regular O atom (as a self-trapping site) near the interface of SiO2 on the polar faces of 4H-SiC, 1.0 Å into a-SiO2 from interface 1, SiO2/4H-SiC(0001) (Si face), 2 Si neighbors by HISS (remark: one site in one model; shallow levels aren't counted) => stable charge across the gap of 4H-SiC 0.00 e